Calculated properties

rev-vdW-DF2 run on alpha-phase Al₂O₃ with a clean exposed (1-102) plane, ordered monolayer of the amine C12H27N (R-NH2 → RNH2*, R = dodecyl), 2.74 molecules per square nanometre, with 2 in the computational cell (remark: not checked against measurements) finished: average reaction energy per adsorbate (uncoated surface and gas as reference, negative = favourable) = -2.66 eV, area-normalised energy of reaction between the uncoated substrate and the vapour (negative when exothermic) = -7.3 eV/nm²
r2SCAN+rVV10 run on Mg₃CdTe₄ (space group P-43m), interstitial H (Hᵢ), chemically ordered alloy finished: shortest H–Te bond length, q = +1 = 1.70 Å
optB88-vdW//rev-vdW-DF2 run on the reaction Si2H6* → SiH3SiH2* + H* on Rh(211) precovered with 1.7 acac per nm², 1.78 nm² cell, acac: acetylacetonate (remark: the same calculation in rev-vdW-DF2 missed its lab check on clean surfaces' barriers; it may split as it lands; only an estimate, as no saddle converged) finished: barrier height from the adsorbed reactant to the transition state = 1.90 eV
HSE06 + a hydrogenic model with r2SCAN's band mass run on In₃AlAs₄ (space group P-43m), Be-for-In substitution (Be_In), chemically ordered alloy (remark: spin-orbit coupling matters here, and is left out; not checked against measurements) finished: (-1/0) CTL above the VBM = 0.04 eV, (-1/0) CTL below the CBM = 0.99 eV
r2SCAN meta-GGA run on AlN, Al vacancy paired with a C-for-N substitution (V_Al–C_N), spin magnetic moments of 1 and 0 μB in charge states +3 and +2, respectively (remark: it has rearranged away from the named sites; the same atoms are lower as another defect; an unsure charge correction; such values missed their lab check) finished: emission linewidth at 0 K for electron capture by the +3 charge state = 0.59 eV
r2SCAN+rVV10 run on SiBCN (amorphous, 8 at% H, model formula Si₂₈B₂₄N₅₄C₈H₁₀), reaction Si-C + CH3OH → Si-OCH3 + H-C of one molecule with one Si-C bond, after the molecule has cleaved one typical 1.9 Å bond between the attacked Si center with 2 N and 2 C ligands and a leaving C connected to 2 B and 2 Si at 95, 115 and 130 degrees to that bond (remark: the glass is a bond-switching model; other bonds change too; the attacked bond doesn't fully break) finished: d(Si–C) between the attacked and leaving atoms = 2.09 Å, d(Si–O) between the attacked atom and the O from the molecule = 1.98 Å, distance d(O–H) between the molecule's O and the H being transferred = 2.68 Å, distance between the leaving C and the transferred H = 1.14 Å
RPBE//r2SCAN+rVV10 run on otherwise clean Si(001)-2×1, with its top layer of Ge, reaction Si2H5* → SiH(SiH3)* + H* (decomposition of an adsorbed fragment; the group's H moves to a surface Ge atom that is two bonds from its site, and its Si atom bonds to a surface Ge atom that is two bonds from its site) at the two atoms of one dimer (Ge-Si2H5 and Ge-H), 2.36 nm² cell (remark: not checked against measurements; the reference surface relaxed to a lower form) finished: energy of reaction to the product, lowest-energy site found = -0.10 eV
HSE06 on r2SCAN geometries run on amorphous Ga-Zn oxide (Ga:Zn = 5:1), Ga atom (bonded to 5 O; to 4 O without the defect; 3.80 Å from the defect) at an O vacancy with one H 2.0 Å away (charge -1; as H on metal; the missing O was bonded to 3 Ga; the metals nearest to the vacant site are Ga at 1.2 Å, Ga at 1.5 Å, Ga at 2.9 Å, Ga at 3.3 Å and Ga at 3.5 Å) (remark: such values missed their lab check; a learned potential made the glass; metals trap two of the electrons; includes a lasting rearrangement of the glass) finished: ⁷¹Ga NMR quadrupolar coupling parameter C_Q = 18.4 MHz
LAK on r2SCAN geometries run on amorphous In-Zn oxide (In:Zn = 1:2), O atom (bonded to 4 In; 3.10 Å from the defect) at an O vacancy holding one H (charge -1; as H on metal; the missing O was bonded to 3 In and 1 Zn; nearest metals In at 2.2 Å, In at 2.2 Å, Zn at 2.3 Å, In at 2.3 Å and In at 3.1 Å) (remark: such values missed their lab check; a learned potential made the glass; it may ionize in a larger cell; metals trap two of the electrons, and in HSE06 such forms are almost never as stable as charge +1) finished: NQCC C_Q for ¹⁷O = 4.40 MHz
r2SCAN-D4//ωB97X-D3(BJ) run on gas-phase dissociative electron attachment e⁻ + Pt(C2Me2)(CO)2 → Pt(CO)2⁻ + MeC≡CMe, C2Me2: 2-butyne (remark: not checked against measurements) finished: thermochemical onset at 0 K = 0.27 eV
PBEsol on HSE06 geometries run on Ge, S at a substitutional site paired with C at a substitutional site (S_Ge–C_Ge), at the measured lattice, charge +1, spin 1/2, about C3v symmetry, nucleus: Ge with 4 Ge at 2.45 Å, 7.49 Å from the atom with the most spin, mean of 3 alike finished: net unpaired spin inside the atomic Voronoi polyhedron = 0.008 electrons
rev-vdW-DF2 run on the reaction CH3OH* → CH3* + OH* on Ir(211) precovered with 1.6 hfac per nm², 1.82 nm² cell, hfac: hexafluoroacetylacetonate finished: dTS(C-O), breaking bond = 2.00 Å, TS imaginary mode frequency with a frozen slab (absolute value) = 542 cm^-1, net QTAIM charge on the adsorbate in the transition state = -0.01 e, ZPE(TS) − ZPE(reactant state) = -0.14 eV
optB86b-vdW on r2SCAN geometries run on Re (space group P6₃/mmc), Y impurity (remark: the same calculation in r2SCAN missed its lab check on differences between solutes; may not be converged with the cell's size; this route is in doubt) finished: activation energy for vacancy-mediated diffusion at equilibrium, referenced to the most stable site = 4.14 eV
RPBE + defect scattering theory run on Ru₂Al₃ (space group I4/mmm), N at a vacancy of Ru near Ru on Al's site, replacing one 2a Al atom (remark: not checked against measurements) finished: direction-averaged residual resistivity per atomic percent in the dilute limit = 99.5 μΩ cm per at.%
DD-PBE0 on HSE06 geometries run on β-Ga₂O₃ (space group C2/m), Li-for-Ga substitution paired with a Cl-for-O substitution (Li_Ga–Cl_O), charge +1, spin 1, on the Ga site with 4 O at a mean 1.84 Å and the O site with 3 Ga at a mean 1.91 Å, about Cs symmetry, nucleus: Ga with 4 O at 1.81 to 1.86 Å, 3.26 Å from the atom with the most spin (remark: the isotropic part lacks core polarization) finished: A_iso(⁶⁹Ga) = -21.6 MHz, ⁶⁹Ga anisotropic hyperfine parameter b (A∥ = a + 2b) = 0.42 MHz
PBEsol on rescaled r2SCAN geometries run on single Cl atom inserted into amorphous Ti₃₅Si₂₂N₄₃, averaged over supercells, no ZPE correction (remark: not checked against measurements; a site's energy may be too low, if the glass itself settled; a most stable site has a host atom moved to another place, and a lower one may have been missed; the glass itself settled at a site, which makes this unsure; a learned potential made the glass) finished: lowest site solution energy per atom referenced to gaseous Cl₂ = -1.70 eV
r2SCAN with HSE06 band edges run on HfZrO₄ (space group Cmmm), Cu-for-Hf substitution (Cu_Hf) (remark: less sure for a partly filled d or f shell; the host's gap may be too narrow; this method missed its lab check) finished: (-2/-1) CTL above the VBM = 1.84 eV, (-2/-1) CTL below the CBM = 3.46 eV, (-3/-2) CTL above the VBM = 3.49 eV, (-3/-2) CTL below the CBM = 1.81 eV
ωB97X-D3(BJ) run on transition structure for formation of SiHI₃ and AlHI₂ via gas-phase ligand exchange of SiH₂I₂ with AlI₃, singlet reaction channel finished: bond-forming Al···H distance = 1.62 Å, MBO of the forming Al–H bond = 0.60
rev-vdW-DF2 run on sublimation Li4(C4F9O)4(s) → Li4(C4F9O)4(g) (C4F9O has SMILES [O-]C(C(F)(F)F)(C(F)(F)F)C(F)(F)F), crystalline molecular solid, P21/c symmetry, primitive-cell Z = 4 (remark: this method missed its lab check on differences between like compounds; the molecule's bonding changes as it leaves the crystal; this functional's sublimation energies depend on the pseudopotentials) finished: vibrationless sublimation energy Δ_subE at 0 K = 105.5 kJ/mol, estimated sublimation enthalpy ΔH_sub at 298 K (static ΔE_sub − 2RT) = 100.5 kJ/mol, static sublimation energy without molecular relaxation = 110.4 kJ/mol, single-molecule energy change on optimisation in vacuo from the solid-state geometry = -5.0 kJ/mol
r2SCAN on r2SCAN+rVV10 geometries run on amorphous organosilicate dielectric (SiCOH) averaging 0.33 methyl groups per silicon atom (simulated as Si₃₀C₁₀O₅₅H₃₀), reaction Si-O + HBr → Si-Br + H-O of one molecule with one Si-O bond, single site chosen for a low-energy transition state: bond length 1.65 Å, Si under attack with 3 O and 1 C neighbors, departing O with 2 Si neighbors and a bond angle of 122° (remark: barely checked against measurements; the glass is a bond-switching model; probably about 0.2 eV too low, to judge by coupled cluster on molecules) finished: ΔE‡ (relative to the separated gas molecule and glass) = 1.01 eV, energy barrier relative to the most stable pre-reaction complex at the bond = 1.23 eV
DFT (PBEsol) run on Σ3 (111) symmetric tilt grain boundary about the [1-10] axis in CsCl-type RuAl, with Ta substituting for Al, with 1.62 solute atoms per square nanometre (remark: not checked against measurements; the solute's site lies off the boundary plane) finished: most-stable-site segregation energy, bulk RuAl same-site reference, negative when bound = 0.56 eV
B2GP-PLYP-D3(BJ)//ωB97X-D3(BJ) run on the gas-phase dissociation AsMe2(NEt2) → AsMe(NEt2) + CH3 (remark: not checked against measurements) finished: dissociation energy at 0 K = 2.50 eV
HSE06-D3//r2SCAN+rVV10 run on SiH3(NMe2) adsorbed on bare diamond(100), with symmetric dimers (2×1), coverage 0.99 per nm², reacted: split into SiH2 (on C), H (on C) and C2H6N (on C), 1 Si-H and 1 Si-N bonds opened (remark: the same calculation in r2SCAN+rVV10 missed its lab check; other products may be lower) finished: adsorption energy of the reacted state relative to the gas-phase molecule (negative if exothermic) = -5.24 eV
rev-vdW-DF2 run on α-cristobalite SiO2(101) with 4.9 single silanols per nm², band of the Hf-N stretch of NH bonded to C and Hf (one mode per cell) at the reacting site after the step O-HfCl3* + MeNH2 → O-HfCl2(NHMe)* + HCl (earlier: HfCl4 binds at O-H and loses Cl as HCl), 1.6 nm² cell (remark: such values missed their lab check in r2SCAN+rVV10; the product may have lower forms; less sure, as it couples to atoms that were held) finished: harmonic vibrational frequency = 464 cm^-1
RPBE//rev-vdW-DF2 run on HfBr₄* dissociation to HfBr₃* + Br* on the HfN(100) surface exposing both Hf and N (remark: this method puts whole depositions too far uphill) finished: ΔE_rxn (species adsorbed separately) = 0.38 eV
r2SCAN+rVV10 run on isolated Rh adatom at the A-type step (square microfacet) of Au(111) (remark: this method missed its lab check on barriers; the adatom is metastable, as it's lower once it enters or rearranges the surface) finished: upper-terrace surface diffusion activation energy, hop mechanism = 0.117 eV, hopping activation energy along the base of the step = 0.669 eV, hopping barrier for interlayer transport down the step, measured from the upper-edge site = 0.539 eV, Ehrlich-Schwoebel (ES) barrier, hopping mechanism, as descent saddle minus terrace saddle = 0.352 eV, Ea for step descent by exchange (initial state at the upper step edge) = 0.023 eV, Schwoebel barrier for exchange at the step edge (descent saddle less terrace saddle) = -0.164 eV
PBE0-D3(BJ) on r2SCAN+rVV10 geometries run on amorphous SiC:H dielectric whose H atomic fraction is 42% (represented by Si₄₀C₄₄H₆₀), reaction Si-H + HBr → Si-Br + H2 of one molecule with one Si-H bond, scissile bond 1.49 Å, one site picked for a low-lying TS, Si reaction center bound to 1 H and 3 C, departing H bound to 1 Si (remark: not checked against measurements; the glass is a bond-switching model) finished: E(pre-reaction complex) − E(empty glass) − E(free molecule) = -0.12 eV
r2SCAN+rVV10//rev-vdW-DF2 run on CHC* → C2* + H* on the Al-terminated NiAl(100) surface (remark: the same calculation in rev-vdW-DF2 missed its lab check) finished: barrier height from the adsorbed reactant to the transition state = 1.19 eV
r2SCAN-D4/SMD//B3LYP-D4 with no outer waters and a literature proton hydration energy run on solution-phase equilibrium [TaO(C₃H₂O₄)(OH)₂(H₂O)]⁻ ⇄ [TaO(C₃H₂O₄)(OH)₃]²⁻ + H⁺ (solvent: water), ligand, in any protonation state: malonate (remark: the same calculation in ωB97M-V/SMD missed its lab check; the method's mean absolute error on like measurements is 4.0 log units) finished: dissociation constant (pKa, 25 °C) = 8.2
RPBE//rev-vdW-DF2 run on SiH₂I₂* → SiHI₂* + H* step on Ni-terminated δ-Ni₂Si(100), indexed with b < a < c, at an Si precoverage of 13.4 nm⁻², slab area 1.05 × 10⁻¹⁴ cm² per cell (remark: not checked against measurements; the surface itself rearranges) finished: ΔE_rxn (species adsorbed separately) = -1.47 eV
RPBE on rescaled rev-vdW-DF2 geometries run on atomic C on the Ni/Si-terminated NiSi(010) surface, axes b < a < c, 1.7 C atoms/nm², most stable site (remark: the same calculation in rev-vdW-DF2 missed its lab check on pure metals) finished: adsorption energy of carbon with respect to gaseous CH₄ less 2 H₂ (negative values are exothermic) = 2.08 eV
r2SCAN meta-GGA run on monoclinic (P21/c) Hf0.5Zr0.5O2 with N on 3.12% of the anion sites and compensating vacancies on 1.56% of the O sites, clamped to the polar phase's (001) plane at 0% biaxial strain, in its own lowest orientation, one quasi-random Hf16Zr16O61N2 cell (remark: not checked against measurements) finished: energy above the polar Pca2_1 film = -56.7 meV per formula unit